First-principles data

With rigid-ion Morse (force field), we obtain for Ca5Zn2O7 in C2/m a lowest Γ-point phonon frequency excluding acoustic modes (imaginary reported as negative) of -159.4 cm⁻¹.
Calculations on HfWN2 in P-6 (+2.4% biaxial strain in the (0001) plane) with SevenNet-l3i5 (machine-learned potential) yield a mean atomic volume of 12 Å3/atom.
Calculations on hexagonal barium chloride with PBEsol yield a unit-cell parameter a of 8.020 Å, a c of 4.602 Å, a density ρ of 4.047 g/cm^3, an average nearest-neighbour interatomic distance of 3.124 Å, a shortest center-to-vertex distance in the Ba coordination polyhedron of 3.030 Å and a distance from Ba to its farthest first-shell neighbor of 3.341 Å. Experimentally, it has a = 8.113, c = 4.675 Å (hexagonal). Experimentally, BaCl2 (Pnma) has a density of 3.9 g/cm³ (298 K).
Calculations on a sheet of FeCl3 with PBE yield an ionisation energy of 7.3 eV.
With GW (G0W0@PBEsol), we obtain for In2GaP2As in Imm2 a calculated energy gap of 1.2 eV.
Calculations on GeSc2Se2Te2 in I-4m2 with LDA yield a mean atomic volume of 25 Å3/atom.
Calculations on ordered Hg0.5Zn0.5Se in P3m1 (+1.2% axial strain in the [1-100] direction) with PET-OMat-S (machine-learned potential) yield a mean atomic volume of 27 Å3/atom.
With CHGNet 0.3.0 (machine-learned potential), we obtain for Pb2HfNbO6 in P4/mmm (biaxially strained by +1.5% in the (100) plane) a mean atomic volume of 14 Å3/atom.